Simulation summary

When the recoil ejection of S from the surface of GaAs(100)-(2×2), ending in As-S pairs (outward kick perpendicular to the surface on the S atom (2 S-Ga plus 1 S-As surface bonds, 0.35 Å below the top atom), 1.28 nm² supercell at 0 K, one trajectory after 7.263 eV recoil) is calculated with r2SCAN molecular dynamics, the maximum restoring force F_max on S is 3.26 eV/Å, the upward shift of the sulfur atom where the force is largest is 1.42 angstrom, the θ_exit (from the surface normal, as the S comes clear) is 46 deg, the lateral kinetic energy of the S atom as it clears the surface is 0.51 eV, the lattice kinetic energy as the departing S atom clears the slab is 0.64 eV and the maximum substrate atom displacement at the moment of S escape is 0.47 angstrom.